First-principles data

Formula & Symmetry & Theory & Energy of formation [eV per atom] \\
\hline
Sr3PtHf2O9 & Cmcm & r²SCAN & -2.92 \\